Simulation summary

The reaction Ni(CO)2* → Ni(CO)2(g) at the added Ni atom (originally bonded to 3 Ni) on Ni(111) carrying one adatom (surface area of 1.30 nm² per cell) was studied in r2SCAN+rVV10 (remark: not checked against measurements), where its etch product desorption energy equals 3.26 eV.
Within RPBE//r2SCAN+rVV10, the reaction Zr(CH3COO)4* → Zr vacancy + Zr(CH3COO)4(g) at a top Zr atom (originally bonded to 6 F) on (100) surface of β-ZrF4 (surface area of 1.54 nm² per cell) (remark: not checked against measurements; a state may be metastable) is found to have an etch product desorption energy of -0.76 eV.
The reaction Zr(N2H4)* + 4 F* → Zr vacancy + ZrF4(N2H4)(g) at a top Zr atom (originally bonded to 6 F) on (100) surface of β-ZrF4 (surface area of 1.54 nm² per cell) was studied in rev-vdW-DF2//r2SCAN+rVV10 (remark: not checked against measurements; a state may be metastable), where its etch product desorption energy equals 3.31 eV.